diffusion of the Si vacancy along the Σ11 (113)[1-10] symmetric tilt grain boundary in fluorite CoSi2; PBEsol (remark: not checked against measurements); diffusion barrier along [1-10]: 1.31 eV; diffusion barrier along [33-2]: 2.10 eV; lowest-direction migration energy relative to bulk: -0.42 eV; migration barrier in the easiest direction minus the bulk's, plus the segregation energy: -2.08 eV
HfZrO4 [Pc], Sb on Hf's site, polar orthorhombic phase, Hf and Zr in alternate (001) planes, charge -2, spin 1/2, about C1 symmetry, nucleus: Zr with 7 O at 2.08 to 2.29 Å, 3.33 Å from the atom with the most spin; r2SCAN on HSE06 geometries (remark: hardly checked against measurements for such a metal; this charge is never the stable one; a lower, rearranged state exists; much of the isotropic part may be the PAW potential's error; the isotropic part is numerically unsure by about 3 MHz; the orbital term is left out, and may be large; the isotropic part lacks core polarization; in a test radical the isotropic part was over 25% off the all-electron value); isotropic hyperfine parameter a for zirconium-91: 37.6 MHz
Si(110) surface with all other surface sites capped by H, reaction SnCl4(g) → SnCl3* + Cl* (dissociative adsorption) at two top atoms that surface each other across a trough (bare Si and bare Si), 1.25 nm² supercell; r2SCAN+rVV10 (remark: not checked against measurements); energy of reaction, from isolated reactants to product: -3.12 eV
one W atom on free-standing monolayer 1H-MoSe2 with a vacancy of one Mo and all its six Se neighbours; HSE06+rVV10 on r2SCAN+rVV10 geometries (remark: not checked against measurements; the empty opening is metastable; leaving the opening costs more); permeation barrier across the sheet, referenced to the landing site: 1.07 eV; permeation barrier across the sheet, referenced to the lowest-energy site: 1.47 eV
O/NiAl(110) with 4.3 O atoms nm⁻² adsorbed on the originally clean surface, removal of one surface atom as AlO(g), 0.92 nm² supercell; RPBE//r2SCAN+rVV10 (remark: not checked against measurements; an upper bound); ΔE<sub>removal</sub> at the most favorable site found, with any ligands drawn from the surface: 5.97 eV
bilayer of GaSe-type Ga2SSe (Se-Ga-Ga-S from the bottom) on H-MoTe2 in AbA CaaC stacking, sites labeled bottom to top, uppercase for anions and lowercase for cations, strained to the same lattice parameter; LDA (remark: not checked against measurements); calculated energy band gap: 1.05 eV
Al(CH<sub>3</sub>CH(CH<sub>2</sub>)CH<sub>3</sub>)F<sub>2</sub>* → AlF<sub>2</sub>* + CH<sub>3</sub>CH(CH<sub>2</sub>)CH<sub>3</sub>* on the Al-terminated Al<sub>3</sub>Ta(110) surface; RPBE//rev-vdW-DF2 (remark: an earlier saddle may be higher); barrier height from the adsorbed reactant to the transition state: 1.07 eV; transition-state energy relative to the gas-phase reactant: -0.24 eV
Ag1 Bi6 S9 [C2/m, #12], at the r2SCAN equilibrium geometry, lattice constants ordered b < a < c; r2SCAN + Boltzmann transport with a constant mean free path (remark: this method missed its lab check; without dispersion, so weakly bound layers or chains may lie too far apart; so anisotropic that a polycrystal's value can lie far from the mean; numerically unsure, as it hardly conducts in one direction); apparent carrier concentration from the magnitude of the mean Hall coefficient at 295 K: 0.0839 ×10²² cm⁻³
gaseous GaH2(NH2); PBE0-D3(BJ); d(Ga-H), centre to ligand: 1.545 Å; d(Ga-N), centre to ligand: 1.804 Å; IAO partial charge of the central Ga atom: 0.64 e; net Bader charge on the Ga center: 1.32 e
fragmentation of the cyclic adsorbate C(CH<sub>3</sub>)(SiI<sub>2</sub>)CHCHCHCH into methyl-Cp and SiI<sub>2</sub> adspecies on the silicon-terminated (011) facet of PtSi in the b < a < c setting; harmonic transition-state theory on RPBE//rev-vdW-DF2; lg(k<sub>fwd</sub>/s⁻¹) at 200 °C: -0.1; lg(k<sub>fwd</sub>/s⁻¹) at 300 °C: 2.3; lg(k<sub>fwd</sub>/s⁻¹) at 400 °C: 4.1; log₁₀(k_−1/s⁻¹), reverse step, per site with θ = 1 for each reacting adsorbate, T = 300 °C: 0.3
amorphous In-Ga-Zn-O (In:Ga:Zn = 1:2:1), O atom (bonded to 1 In and 2 Ga; 3.50 Å from the defect) at interstitial H (charge -1; as a hydroxyl; nearest metals In at 2.5 Å, In at 2.6 Å, In at 2.6 Å, Ga at 2.9 Å and In at 3.0 Å); r2SCAN (remark: such values missed their lab check; a learned potential made the glass; it may ionize in a larger cell; metals trap two of the electrons, and in HSE06 such forms are almost never as stable as charge +1; includes a lasting rearrangement of the glass); ¹⁷O C_Q: 5.83 MHz; η<sub>Q</sub>: 0.11
atomic carbon overlayer on the tungsten (110) surface, supercell area of 1.14 nm²; r2SCAN+rVV10//rev-vdW-DF2; mean energy of formation per adsorbate from CH<sub>4</sub>(g) and H<sub>2</sub>(g) at 0.9 per nm²: 0.68 eV; mean energy of formation per adsorbate from CH<sub>4</sub>(g) and H<sub>2</sub>(g) at 3.5 per nm²: 0.69 eV
amorphous oxide of In and Zn in the atomic ratio 1:5, H atom (of a hydroxyl; nearest O at 0.966 and 2.38 Å; its O has Zn at 1.99 Å (which has 4 O), Zn at 2.04 Å (4 O), Zn at 2.10 Å (5 O)) at interstitial H (charge +1; as a hydroxyl; nearest metals Zn at 2.3 Å, Zn at 2.4 Å, Zn at 2.4 Å, Zn at 2.5 Å and Zn at 2.9 Å); LAK on r2SCAN geometries (remark: such values missed their lab check, which had only other elements; a learned potential made the glass; includes a lasting rearrangement of the glass); NQCC C_Q for ²H: 0.302 MHz; η<sub>Q</sub>: 0.01
Mo<sub>3</sub>Si thermal ALD with alternating MoF<sub>5</sub> and SiH<sub>2</sub>I<sub>2</sub> pulses, MoF<sub>5</sub> first, on Si-terminated Mo<sub>3</sub>Si(110), doses: 10 Pa for 2 s then 100 Pa for 10 s, with 5 s purges; a mean-field microkinetic model on RPBE//rev-vdW-DF2 (worse than guessing on published processes) (remark: this model missed its lab check; growth from the precursor alone may be false; some by-products' volatility is assumed; saturation is unsure, as dense layers rebuild the surface; no growth of Mo3Si; that may be false, as this functional puts deposition too far uphill; the amount may depend on the film's assumed reach); net growth per cycle (GPC) of Mo at 100 °C: 0.00 atoms/nm²; net growth per cycle (GPC) of Si at 100 °C: 0.00 atoms/nm²
N on O's site in amorphous In-Ga-Zn oxide (In:Ga:Zn = 2:2:1), at an O site originally bonded to In at 2.10 Å, In at 2.11 Å, In at 2.16 Å, In at 2.65 Å; r2SCAN (remark: a learned potential made the glass; not checked against measurements, and a related check on crystals missed; the RPA puts such levels lower in energy; one site in one model); E<sub>CBM</sub> - E(−/+): 0.90 eV
m-hafnium oxide, point defect Mo<sub>Hf</sub>, defect charge +2, concentration 1e20 cm⁻³, carrier-phonon scattering not included; HSE06 (partly with r2SCAN force constants) + T-matrix and Boltzmann transport (remark: the same calculation in r2SCAN missed its lab check on dopants that give free carriers; the defect's scattering is probably a little low; the host's anharmonic force constants fit less well than usual); mean phonon-defect scattering rate at 1.5 THz (force-constant perturbation only): 1.7 ns⁻¹; mean phonon-defect scattering rate at 2 THz (force-constant perturbation only): 7.4 ns⁻¹; mean phonon-defect scattering rate at 3 THz (force-constant perturbation only): 44 ns⁻¹; mean phonon-defect scattering rate at 4 THz (force-constant perturbation only): 51 ns⁻¹; mean phonon-defect scattering rate at 6 THz (force-constant perturbation only): 71 ns⁻¹; mean phonon-defect scattering rate at 8 THz (force-constant perturbation only): 90 ns⁻¹
single Ga atom on freestanding monolayer h-BN with one B vacancy, where the adatom comes to rest; r2SCAN+rVV10 (remark: this method missed its lab check); absolute out-of-plane displacement from the sheet mid-plane: 0.68 Å
gas-phase reaction NCl → N + Cl; PBE0-D3(BJ) (remark: not checked against measurements); bond dissociation enthalpy at 298 K: 293.7 kJ mol⁻¹; ΔS(298 K, 1 bar) for the reaction: 95 J/(mol K)
reaction MoO2(acac)2* → MoO2(CH3C(O)CC(CH3)O)(acac)* + H* on Mo(110), acac: acetylacetonate; optB88-vdW//rev-vdW-DF2 (remark: the same calculation in rev-vdW-DF2 missed its lab check); barrier height from the adsorbed reactant to the transition state: 0.68 eV; transition-state energy relative to the gas-phase reactant: -5.27 eV
TiN(100) (bare) versus OH-terminated a-Al<sub>2</sub>O<sub>3</sub> at 7.2 per nm², initial uptake of bis(ethylbenzene)molybdenum after the inhibitor bis(dimethylamino)dimethylsilane (100 Pa; a full layer wherever it stays), under 10 Pa of precursor; transition-state theory on optB88-vdW//r2SCAN+rVV10 (no better than guessing on published processes) (remark: r2SCAN+rVV10 missed its lab check on sticking probabilities; first steps on ideal surfaces, not a film's selectivity; one patch of a glass that a learned potential made; the slab has a lower form; this approach missed its lab check on selectivity; uptake on TiN(100) is rough); log₁₀ of the uptake selectivity ratio, TiN(100) over Al<sub>2</sub>O<sub>3</sub>, at 150 °C: 8.2
cleavage of the Si–O bond by aqueous H<sub>2</sub>PO<sub>4</sub>⁻ in the Si(OH)<sub>3</sub>-OSi(OH)<sub>3</sub> cluster model of SiO<sub>2</sub>, 3 additional explicit H₂O, etchant at 1 mol L⁻¹, associative reaction path; ωB97M-V/SMD//B3LYP-D4 (remark: this method missed its lab check); free energy of the pre-reaction complex with respect to the isolated reactants at 25 °C: -10.4 kJ mol⁻¹; first transition-state free energy referenced to the reactants at infinite separation (silicon–oxygen bond formation, 25 °C): 41.0 kJ mol⁻¹; ΔG(INT) vs. separated reactants (adduct, 25 °C): 31.9 kJ mol⁻¹; ΔG(separated reactants → TS2) for Si–O bond cleavage with transfer of hydrogen at 25 °C: 55.5 kJ mol⁻¹; Gibbs energy ΔG of the post-reactive complex relative to the reactants at infinite separation (25 °C): -2.1 kJ mol⁻¹
β-gallium oxide, point defect C<sub>O</sub>, O site in a shell of 3 Ga, mean radius 1.87 Å, charge states +5 and +4 with net moments of 1 μB and 0 μB respectively; DD-r2SCAN (remark: it has rearranged away from the named sites; the same atoms are lower as another defect; an unsure charge correction); configuration coordinate displacement ΔQ for the +5/+4 transition: 10.40 amu^½ Å; maximum displacement of any atom between the q = +5 and q = +4 geometries: 1.10 Å
clean (111) surface of copper, reaction RuO4 → RuO3* + O* at a full inhibitor layer of aniline (bound by aniline → C6H6N* + ½ H2; 5.4 per nm²), in-plane cell area 1.48 nm², pressure of the gas 10 Pa; transition-state theory on rev-vdW-DF2//r2SCAN+rVV10 (remark: not checked against measurements; from a constrained structure, not a true saddle; the final products' energy is unknown; the top may be a constrained point on the way into the layer; with estimated vibrations); log10 of net reaction events per site per second at 150 °C, disregarding competing reactions: -39.6; log10 of net reaction events per site per second at 250 °C, disregarding competing reactions: -31.9; log10 of net reaction events per site per second at 350 °C, disregarding competing reactions: -26.7
amorphous SiO<sub>2</sub> slab with 4.1 Si-bound CH<sub>3</sub> groups per nm² of surface, etch step (*O)3Si(CH3) + HF(g) + NH3(g) → (*O)3SiF + CH4(g) + NH3(g) (HF replacing CH3, with NH3 as the proton's relay), at the Si atom initially coordinated to three O at 1.61, 1.64 and 1.66 Å and one C at 1.84 Å, breaking the 1.84 Å bond, 1.45 nm² supercell; HSE06-D3(BJ)//r2SCAN+rVV10 with a ωB97M-V cluster correction (remark: not checked against measurements; one patch of a glass that a learned potential made; one site of one small amorphous model); simultaneous adsorption energy of both reactant molecules (below zero when bound): -1.07 eV